Formula; Symmetry; Functional; Result; measured
ZnMnInS4; Imma; DFT (r2SCAN); "shear modulus 21.0 GPa; Young's modulus 57.8 GPa; Poisson's ratio (μ) 0.38; mass density 4.31 g/cm³; bulk modulus of elasticity 79.7 GPa; universal elastic anisotropy index 11"; -
YbAuIn2; Cmcm; DFT (r2SCAN); "intensity reflection coefficient at 450 nm 61 %; intensity reflection coefficient at 550 nm 58 %; intensity reflection coefficient at 633 nm 58 %; intensity reflection coefficient at 650 nm 58 %"; -
Ca2YbNbO6; Pc; DFT (r2SCAN); magnetic moment 0.10 Bohr magnetons per atom; -
C15H16N2O4S; P-1; r2SCAN+rVV10; "average QTAIM charge of C 0.38 e; average QTAIM charge of H 0.10 e; average QTAIM charge of O -1.18 e; average QTAIM charge of N -1.25 e; average QTAIM charge of S -0.03 e"; -
NiPt; R-3m; DFT (r2SCAN); "Ni spin moment magnitude (with SOC) 1.00 μB; Pt spin moment magnitude (with SOC) 0.21 μB; total spin moment M_spin with spin–orbit coupling (SOC) 1.11 μB per formula unit"; -
kyanite (Al2SiO5); P-1; DFT (r2SCAN); energy separation between the two highest valence bands 0.03 eV; -
Zr9Mo4Co; P63/mmc; DFT (r2SCAN); "lightness in the CIE L*a*b* color space 82; a* (CIELAB colour) 0.00; b* value 2; metric chroma C*ab 2"; -
MnZnSn4; I4/mcm; DFT (r2SCAN); "d(log moment)/d(log volume) 0.89; bulk modulus of elasticity 52.7 GPa"; -
tetragonal TlSe; -; r2SCAN+rVV10; average electron effective mass 0.23 m_0; electron mass = 0.3 m_e (tetragonal, density-of-states)
BaCu9Si4; I4/mcm; DFT (r2SCAN); density of states at the Fermi energy 0.16 per eV per atom; -
BaSr5Ga4; C2/m; DFT (r2SCAN); "magnetisation μ0M 0.022 T; spin polarization P at the Fermi energy 7 %"; -
LaMnGa3; I-4m2; DFT (r2SCAN); "La 5d projected DOS at the Fermi level (states/eV per La atom) 0.55; La 4f projected DOS at the Fermi level (states/eV per La atom) 0.079; Mn 3d projected DOS at the Fermi level (states/eV per Mn atom) 0.42; Ga 4s projected DOS at the Fermi level (states/eV per Ga atom) 0.035; Ga 4p projected DOS at the Fermi level (states/eV per Ga atom) 0.19"; -
Ca3GaN3; R3m; hybrid DFT (HSE06); "calculated Eg (direct) 2.40 eV; bandgap calculated with spin–orbit coupling (SOC) 2.39 eV"; -
BaAl2TiO6; C2/c; DFT (r2SCAN); "ΔE_hull 114 meV per atom; cohesive energy per atom 6.34 eV/atom; mass density 3.97 g/cm³"; -
LaNiF7; P21/c; r2SCAN+U; "per-atom electron population of the occupied La(5d) states 0.8; barycentre of the filled part of the La 5d band referenced to the valence band edge Ev -2.11 eV; per-atom electron population of the occupied La(4f) states 0.2; barycentre of the filled part of the La 4f band referenced to the valence band edge Ev -1.28 eV; per-atom electron population of the occupied Ni(3d) states 7.7; barycentre of the filled part of the Ni 3d band referenced to the valence band edge Ev -3.69 eV"; -
CaY2Po4; P2/m; r2SCAN+rVV10; average electron effective mass 0.37 m_0; -